Calculated properties

Ge₂TeSe (1 0 0) (#6), terminated by half a plane of Ge, with Te beneath by r2SCAN+rVV10 => work function 4.3 eV
CaMgPt₂Si₂ (10-10) (#164), CaMg-terminated, with PtSi beneath by r2SCAN => work function 2.9 eV
Fe3Ge (Fm-3m), (111) surface, ending in Ge over Fe by r2SCAN => work function 5.0 eV
HfAu₃ (0 1 0) (#59), terminated by 2 Au, with HfAu beneath by r2SCAN => work function 5.0 eV
Heusler Pd₂HfSn (1 1 1) (#225), Sn-terminated, with Pd beneath by r2SCAN => work function 4.5 eV
Bi₂NiCoO₆ (0 0 1) (#14), Bi₂O₂-terminated, with 2 O beneath by r2SCAN => work function 4.2 eV
ScNi2In (Fm-3m), (110) surface, ending in ScNi2In over ScNi2In by r2SCAN => work function 4.0 eV
Ti₆O (11-22) (#163), terminated by 3 Ti, with O beneath by r2SCAN => work function 3.9 eV
Nb₆O (0 0 1) (#12), terminated by half a plane of O, with 2 Nb beneath by r2SCAN => work function 4.3 eV
Rh6GaAl5 (Cmmm), (021) surface, ending in Ga over Rh by r2SCAN => work function 4.6 eV
MnCo₃Ga₂ (0001) (#164), terminated by half a plane of Co, with Ga and Co beneath by r2SCAN => work function 4.6 eV
YNiAl₄ (0 1 0) (#63), terminated by half a plane of Al, with Al beneath by r2SCAN => work function 4.1 eV
Hf3TiN4 (R-3m), (0001) surface, ending in half a plane of Ti over N by r2SCAN => work function 3.7 eV
BaMg₂Sn₂ (0 0 1) (#129), Mg-terminated, with 2 Sn beneath by r2SCAN => work function 2.7 eV
Cs₂Mo₃As₃ (10-10) (#187), Cs-terminated, with As beneath by r2SCAN+rVV10 => work function 3.2 eV
Ca₂MnPt₃ (10-11) (#166), Ca-terminated, with MnPt₂ beneath by r2SCAN => work function 2.3 eV
SrGa₃(BO₃)₄ (11-20) (#155), terminated by 4 O, with 2 Ga beneath by r2SCAN => work function 7.6 eV
Mg3Ir (P63cm), (10-10) surface, ending in Mg over MgIr, Mg and Mg3Ir by r2SCAN => work function 3.8 eV
Y₂Mo₂C₃ (0 0 1) (#12), Mo-terminated, with C beneath by r2SCAN => work function 4.2 eV
Zr₂Co₃Sn₂ (10-11) (#160), terminated by half a plane of Sn, with Co, Zr, Co, Sn and Co beneath by r2SCAN => work function 4.0 eV
RbHg₂ (1 0 1) (#74), Rb-terminated, with 2 Hg beneath by r2SCAN => work function 1.9 eV
double perovskite La₂CoIrO₆ (0 1 0), terminated by half a plane of O, with half a plane of O and La beneath by r2SCAN => work function 4.2 eV
Mg₂VRh₅B₂ (3 1 0) (#127), Mg-terminated, with Mg and B beneath by r2SCAN => work function 4.5 eV
cubic CaAuBi (1 1 0), terminated by half a plane of CaAuBi, with CaAuBi beneath by r2SCAN+rVV10 => work function 3.9 eV